Simulation summary

Formula & Space group & System & Functional & Remark & Result \\
\hline
LaIr2GeSi & I4mm & - & r2SCAN meta-GGA & - & resistivity from phonons at 300 K (in the basal plane) 29.05 μΩ cm; resistivity from phonons at 300 K (along c) 9.579 μΩ cm; electron-phonon coupling constant λ 0.249; electrons' mean free path at 300 K 11.63 nm \\
monoclinic CuAlSTe & Cc, #9 & +2% biaxial strain in the (001) plane & r2SCAN meta-GGA & - & static dielectric constant 10 \\
orthorhombic PbSO & P2$_1$2$_1$2, #18 & - & r2SCAN meta-GGA & doubtful: the cell and its end members may not have kept one structure & energy of mixing from PbO2 and PbS2 in the Pbcn structure 69.48 meV/atom \\
ZrScV10 & C2/m & - & MACE-MPA-0 (machine-learned potential) & without LO-TO splitting & highest zone-center phonon 252 cm-1 \\